Simulation summary

Ba7LaMnNb15O48 (P1) by DFT-r2SCAN -> elastic shear modulus 49 GPa, modulus of elasticity in tension 127 GPa
Ni$_{21}$B$_{20}$ (C2/m), (001) slab by DFT-r2SCAN (remark: on the second side of (001), next to Ni) -> E$_a$(CH$_4$(g) dissociative adsorption, r2SCAN) 0.36 eV, kinetic barrier to dissociation of surface-bound CH$_4$ with the r2SCAN meta-GGA 0.81 eV, E$_{TS}$ for CH$_4$ dissociation in r2SCAN 0.36 eV, r2SCAN final-state (FS) energy of CH$_4$ split into neighbouring adsorbates -0.07 eV
Cs2GaTaSe4S (P21) by r²SCAN+rVV10 -> total magnetic moment per atom 0.0 μ_B/atom
V$_4$TiO$_{12}$ (R-3) by r²SCAN+U -> volume 16 A^3/atom
ordered Hg$_{0.0625}$Zn$_{0.9375}$ (P-6m2) by r²SCAN+rVV10 -> volume 15 A^3/atom
ErNaSiO$_4$ (Pnma) by DFT-HSE06 -> volumetric mass density 5.20 g cm⁻³, formation energy with respect to competing phases -34 meV per atom
Sn$_2$CaSrSe$_2$S$_2$ (I4/mmm) by DFT-r2SCAN -> E$_f$ -1.4 eV/atom
Nd$_{18}$BaTe$_{21}$ (P-62m) by r²SCAN+rVV10 -> Wulff-averaged surface energy 0.57 J/m², area fraction of the dominant facet family in the Wulff shape 49 %, equilibrium morphology flatness 1.85, elongation of the Wulff shape 1, Wulff shape sphericity Ψ 0.84, formation energy ΔE$_f$ for a 5 nm crystallite -1.529 eV/atom